Calculated properties

With PBE+D3(BJ), we obtain for the (11-20) face of ordered CaCl1.5Br0.5 [#187] (thickness t = 7.1 Å) an electron affinity (EA) of 2.00 eV.
As measured, ZrO2 (phase not stated) has an electron affinity of 2.4 eV. With DFT (LDA), we obtain for the (001) face of anatase-type ZrO2 (thickness t = 13.5 Å) an electron affinity (EA) of 3.35 eV.
Calculations on a sheet of HfSnS2Se2 [Pm] (1 layer) with DFT-HSE06 (remark: doubtful) yield an electron affinity (EA) of 6.04 eV.
With DFT (LDA), we obtain for the (100) face of Li3PS2Se2 [#113] (thickness t = 12.3 Å) an electron affinity (EA) of 3.93 eV.